Calculations on a (11-20)-oriented ZnHgSeTe surface (P3m1, no. 156) (film thickness 12.9 Å) with r2SCAN yield a surface energy γ of 0.20 J m-2.

With PET-MAD-S 1.6 (machine-learned potential), we obtain for a (001)-oriented Cu5Au surface (P2/m, no. 10) (film thickness 19.3 Å) a surface energy γ of 1.68 J m-2.

Calculations on the (001) surface of epsilon-FeSi (P213) (4.4 Å film) with r2SCAN (remark: doubtful) yield a surface energy γ of 2.66 J m-2.

Calculations on a (100)-oriented Zn3SSe2 surface (Cmc21, no. 36) (film thickness 17.6 Å) with PBEsol yield a surface energy γ of 0.39 J m-2.

Calculations on a (110)-oriented NiRuHf2 surface (P4/mmm, no. 123) (film thickness 8.9 Å) with PET-OMat-S (machine-learned potential) yield a surface energy γ of 1.65 J m-2.

Calculations on the (111) surface of Ag3Zn (Pm-3m) (9.2 Å film) with revPBE (remark: doubtful: it includes the strain energy of another functional's geometry) yield a surface energy γ of 0.55 J m-2.

Calculations on the (100) surface of Si3C2Ge (Imm2) (9.7 Å film) with LDA (remark: doubtful: it includes the strain energy of another functional's geometry) yield a surface energy γ of 1.68 J m-2.

With SCAN, we obtain for the (110) surface of HfTiO4 (I41md) (4.7 Å film) (remark: doubtful: it includes the strain energy of another functional's geometry) a surface energy γ of 1.15 J m-2.

With SevenNet-l3i5 (machine-learned potential), we obtain for a (11-20)-oriented InGaCu2O4 surface (P-3m1, no. 164) (film thickness 7.8 Å) a surface energy γ of 0.66 J m-2.

Calculations on a (010)-oriented ZnHg4CdSe6 surface (Cm, no. 8) (film thickness 19.2 Å) with PBE+D3(BJ) (remark: doubtful: it includes the strain energy of another functional's geometry) yield a surface energy γ of 0.39 J m-2.

Calculations on a (001)-oriented α-lanthanum dicarbide surface (film thickness 16.3 Å) with PET-OMat-S (machine-learned potential) yield a surface energy γ of 0.88 J m-2.

Calculations on the (11-20) surface of GaAl3AsSb3 (R3m) (4.3 Å film) with r²SCAN+rVV10 (remark: doubtful: it includes the strain energy of another functional's geometry) yield a surface energy γ of 0.61 J m-2.

With PBEsol, we obtain for a (11-20)-oriented TaSi3C4 surface (P3m1, no. 156) (film thickness 6.3 Å) a surface energy γ of 2.28 J m-2.

Calculations on a (110)-oriented CsCl-type cesium hydride surface (Pm-3m, no. 221) (film thickness 10.9 Å) with PET-OMat-S (machine-learned potential) yield a surface energy γ of 0.13 J m-2.

With PBE, we obtain for a (10-11)-oriented CuPt surface (R-3m, no. 166) (film thickness 6.9 Å) (remark: doubtful: it includes the strain energy of another functional's geometry) a surface energy γ of 1.94 J m-2.

Calculations on a (100)-oriented CuRbTe surface (P4/nmm, no. 129) (film thickness 11.8 Å) with PBE yield a surface energy γ of 0.12 J m-2.

Calculations on a (100)-oriented titanium orthosilicate surface (Cmmm, no. 65) (film thickness 6.3 Å) with PBE yield a surface energy γ of 0.34 J m-2.

Calculations on a (110)-oriented body-centered cubic vanadium surface (film thickness 4.2 Å) with MACE-MPA-0 (machine-learned potential) yield a surface energy γ of 2.37 J m-2. When V (bcc, Im-3m) is measured, the mean surface energy is 2.5 J/m².

With PBE, we obtain for a (11-20)-oriented Cd2BaCTe surface (P3m1, no. 156) (film thickness 8.8 Å) a surface energy γ of 0.25 J m-2.

With MACE-MPA-0 (machine-learned potential), we obtain for a (100)-oriented FeNi3 surface (Pmmn, no. 59) (film thickness 8.0 Å) a surface energy γ of 2.23 J m-2.

Calculations on a (010)-oriented Mo3TaTi2 surface (Cmmm, no. 65) (film thickness 4.6 Å) with EAM (force field) yield a surface energy γ of 1.88 J m-2.

With PET-MAD-S 1.6 (machine-learned potential), we obtain for a (100)-oriented In2Hg surface (I4/mmm, no. 139) (film thickness 8.6 Å) a surface energy γ of 0.38 J m-2.

Calculations on a (11-20)-oriented O3-type sodium chromium disulfide surface (R-3m, no. 166) (film thickness 5.3 Å) with PBE (remark: doubtful: it includes the strain energy of another functional's geometry) yield a surface energy γ of 0.86 J m-2.

Calculations on a (110)-oriented NaKSe surface (F-43m, no. 216) (film thickness 12.9 Å) with PBEsol yield a surface energy γ of 0.24 J m-2.